[r2SCAN] PbTe2 (space group Pa-3, #205), (0 0 1) facet, 3.8 Å film: avg. NN distance r_NN = 2.839 Å, slab thickness between the outermost nuclei = 0.000 Å, separation of the closest pair of atoms = 2.727 Å
[HSE06+D3] Li2TeI6 (space group R-3, #148), two-dimensional (2D) nanosheet, 1 layer: avg. NN distance r_NN = 2.944 Å, separation of the outermost nuclei along the surface normal = 3.388 Å, cell length a = 7.298 Å
[r2SCAN] NbCuTe2 (space group P21/m), (010) surface, 7.5 Å film: avg. NN distance r_NN = 2.571 Å, slab thickness between the outermost nuclei = 6.973 Å, separation of the closest pair of atoms = 2.449 Å
[rVV10] gamma-palladium dichloride, two-dimensional (2D) nanosheet, 4 layers: avg. NN distance r_NN = 2.350 Å, separation of the outermost nuclei along the surface normal = 18.40 Å, average layer-to-layer distance = 5.221 Å
[r2SCAN] Ta2Pt4Ni3 (space group C2/m), (001) surface, 15.1 Å film: avg. NN distance r_NN = 2.604 Å, slab thickness between the outermost nuclei = 14.06 Å, separation of the closest pair of atoms = 2.547 Å
[r2SCAN] HfCoNiGa (space group F-43m), (110) surface, 4.2 Å film: avg. NN distance r_NN = 2.476 Å, slab thickness between the outermost nuclei = 2.315 Å, separation of the closest pair of atoms = 2.460 Å
[r2SCAN] TaPd5Zn4 (space group P4/mmm, #123), (1 1 0) facet, 6.0 Å film: avg. NN distance r_NN = 2.625 Å, slab thickness between the outermost nuclei = 4.205 Å, separation of the closest pair of atoms = 2.583 Å
[r²SCAN+D3(BJ)] TiAsS4 (space group P2/m, #10), two-dimensional (2D) nanosheet, 1 layer: avg. NN distance r_NN = 2.430 Å, separation of the outermost nuclei along the surface normal = 2.791 Å, cell length a = 3.404 Å, cell parameter along the b axis = 6.098 Å